Simulation summary

crystal & symmetry & system & functional & slab thickness between the outermost non-H nuclei [Å] & shortest distance between non-H atoms [Å] \\
\hline
ordered Sn$_{0.25}$Ge$_{0.75}$(001) surface & C2/m & 21.5 Å slab, dangling bonds saturated with H & DFT (PBEsol) & 20.20 & 2.481 \\
β-carborundum(110) surface & - & 15.5 Å slab, dangling bonds saturated with H & DFT (PBE) & 13.90 & 1.875 \\